Simulation summary

crystal, symmetry, case, functional, remark, result
Re diffusion along the coincidence interface of Rh(111) with Al-terminated α-Al2O3(0001), -, "surface cell ratio 3:1, misorientation 30°, ε1 = -2.2% and ε2 = -2.2% in Al2O3", RPBE, the same calculation in r2SCAN missed its lab check; an idealized interface; not relaxed in its magnetic state; the cell's two interfaces act on each other across the thin layer, segregation energy from its most stable site in bulk Rh (negative if bound) -0.25 eV
saddle point for the gas-phase NiCl2 + GeH4 → NiHCl + GeH3Cl ligand-exchange reaction, -, on the triplet surface, ωB97X-D3(BJ), -, Ge-Cl distance (forming bond) 2.43 Å; Ge-Cl Mayer bond order (forming bond) 0.51
molybdenum phosphide, P-6m2, "vacancy-mediated migration of nickel, Mo-site substitutional–vacancy pair, vacancy also on the Mo site", r2SCAN meta-GGA, this method missed its lab check, activation energy of diffusion at a fixed vacancy concentration 3.63 eV
reaction Zr(MeCp)(CH3)* → Zr(CH3)* + (MeCp)* on Al-terminated D023-ZrAl3(110), -, -, RPBE//rev-vdW-DF2, -, activation barrier from the adsorbed reactant 2.31 eV
low-density amorphous structure of InGaZnO4 at 4.75 grams per cubic centimetre, -, "H atom (neighbours Ga at 1.69 Å (which has 4 O), In at 2.12 Å (4 O), In at 2.34 Å (4 O); nearest O at 2.50 and 2.52 Å) at an O vacancy holding one H (charge +1; as H on metal; the missing O was bonded to 2 In and 1 Ga; nearest metals Ga at 1.7 Å, In at 2.2 Å, In at 2.3 Å, Ga at 3.0 Å and Zn at 3.1 Å)", HSE06 on r2SCAN geometries, "such values missed their lab check, which had only other elements; a learned potential made the glass", quadrupole coupling C_Q of ²H 0.057 MHz; field-gradient asymmetry η 0.47
single Co adatom at an A step (with a square microfacet) of Pt(111), -, -, DFT (PBEsol), the same calculation in r2SCAN+rVV10 missed its lab check on barriers, "hopping barrier on the upper terrace 0.227 eV; hopping barrier along the step's foot 0.849 eV; barrier for descending the step by a hop, from its upper edge 0.498 eV; Ehrlich-Schwoebel barrier by a hop (descent saddle less terrace saddle) 0.090 eV; barrier for descending the step by exchange, from its upper edge 0.385 eV; Ehrlich-Schwoebel barrier by exchange (descent saddle less terrace saddle) -0.023 eV"
unfunctionalized AlN(10-10), -, "ordered monolayer of the alcohol C10H5F17O (R-OH → RO* + H*, R = 1H,1H,2H,2H-perfluorodecyl, H* on a surface anion), 3.24 molecules per square nanometre, with 1 in the computational cell", rev-vdW-DF2, this kind of calculation missed its lab check; such tilts were far too large, tilt of the tails from the surface normal 40 degrees
ordered GeSe0.75S0.25, P-1, "tantalum substitutional on germanium, ordered alloy, 2i site coordinated by 1 S and 2 Se, mean distance 2.53 Å", r2SCAN+rVV10, -, "distance from the Ta atom to its nearest neighbour, S (charge 0) 2.49 Å; displacement of the Ta atom from the lattice site (charge 0) 0.79 Å; distance from the Ta atom to its nearest neighbour, S (charge -1) 2.48 Å; displacement of the Ta atom from the lattice site (charge -1) 0.79 Å; distance from the Ta atom to its nearest neighbour, S (charge -2) 2.48 Å; displacement of the Ta atom from the lattice site (charge -2) 0.82 Å"
polar orthorhombic (Pca21) Hf0.5Zr0.5O2 with Sc on 3.12% of the cation sites and F on 1.56% of the anion sites, -, "stress-free, one quasi-random Zr16Hf15ScO63F cell", r2SCAN+rVV10, -, mean Bader charge of Sc 2.14 e; mean Bader charge of Hf 2.73 e; mean Bader charge of Zr 2.69 e; mean Bader charge of O -1.36 e; mean Bader charge of F -0.82 e
an O vacancy near the interface of Al2O3 on In0.5Ga0.5As(110), -, "4.2 Å into the amorphous Al2O3 from interface 2, the lower (110) face of In0.5Ga0.5As against Al2O3, at a site bonded to 3 Al", HSE06 hybrid DFT, one site in one model, "net spin moment (charge state 0) 0.00 μB; shortest distance across the vacancy, Al-Al (charge state 0) 2.69 Å"
the gas-phase ligand exchange RuCl4 + SiH2I2 → RuCl3I + SiH2ClI, -, -, CCSD(T)//ωB97X-D3(BJ), "not checked against measurements; a ground state's spin is unsure; part of the path wasn't followed, so the barrier may be higher; its basis overbinds saddles with such heavy atoms, so the barrier is probably too low", "activation enthalpy at 298 K (from separated reactants, singlet path) 50.7 kJ/mol"
amorphous In-Ga-Zn oxide (In:Ga:Zn = 3:2:1), -, "13 O atoms (those within 4 Å of the defect) at an O vacancy holding one H (charge -1; as H on metal; the missing O was bonded to 1 In, 1 Ga and 2 Zn; nearest metals Ga at 1.8 Å, Zn at 2.1 Å, In at 2.4 Å, Zn at 2.7 Å and Ga at 3.2 Å)", r2SCAN meta-GGA, "not checked against measurements; a learned potential made the glass; it may ionize in a larger cell; metals trap two of the electrons, and in HSE06 such forms are almost never as stable as charge +1; without the cell's charged background, about 0.2 eV higher per unit of positive charge", mean initial-state O 1s binding-energy shift (relative to the same atoms without the defect) 0.08 eV